DFT results

Crystal	Case	Functional	Remark	Intrinsic activation energy of the surface step, from the adsorbed reactant [eV]
reaction Ru(acac)2(CO)* → Ru(acac)(CO)* + acac* on Ru(10-15)	acac: acetylacetonate	rev-vdW-DF2	this method missed its lab check; the barrier may be too low, as DFT didn't follow the whole path	0.33